formula  space group  case  theory  result
monoclinic Zn6Pt2Ir  C2/m, no. 12  193Ir Mössbauer parameters  DFT (r2SCAN)  isomer shift at Ir nuclei with respect to a metallic Ir absorber -1.11 mm/s
monoclinic Sr4As2O  P21/m, no. 11  -  r2SCAN+rVV10  electron occupation of the 4s subshell per arsenic atom 1.8; barycentre of the filled part of the As 4s band referenced to the valence band edge E_v -9.14 eV; electron occupation of the 4p subshell per arsenic atom 4.9; barycentre of the filled part of the As 4p band referenced to the valence band edge E_v -1.04 eV; electron occupation of the 2p subshell per oxygen atom 5.4; barycentre of the filled part of the O 2p band referenced to the valence band edge E_v -3.11 eV
NiSb2F12  P-1  -  r2SCAN+U+rVV10  elastic modulus c44 22.8 GPa; elastic modulus c55 24.7 GPa; elastic modulus c66 21.2 GPa; elastic modulus c14 -5.4 GPa; elastic modulus c15 -3.0 GPa; elastic modulus c16 1.7 GPa
monoclinic ULi3Te4  P2/c, no. 13  -  r2SCAN+rVV10  nearest-neighbour U–Te distance 2.91 Å; nearest-neighbour Li–Te distance 2.93 Å
monoclinic SnCdGeO5  C2/c, no. 15  -  DFT (r2SCAN)  bandgap (r2SCAN, SOC not included) 2.37 eV
orthorhombic CuNi2Y6  Immm, no. 71  -  DFT (r2SCAN)  unscreened Drude plasma frequency ħω_p 1.69 eV; lowest principal unscreened plasma frequency 1.26 eV; position of the lowest plasmon resonance 11.93 eV; −ε′/ε″ (633 nm) 0.20; solar absorptance α_s (opaque) 42 %; light transmittance τ_v of a 10 nm layer 26 %
orthorhombic RhNb6Ta5  Cmmm, no. 65  -  DFT (r2SCAN)  real part of the dielectric function at 633 nm -8.8; absorptive part ε_2 of the complex permittivity for 633 nm light 25
rhombohedral Ga2Fe7La3  R-3m, no. 166  -  DFT (r2SCAN)  closest Fe–Fe contact distance 2.51 Å; nearest-neighbour Fe–Ga distance 2.54 Å; nearest-neighbour La–Fe distance 3.08 Å; nearest-neighbour La–Ga distance 3.09 Å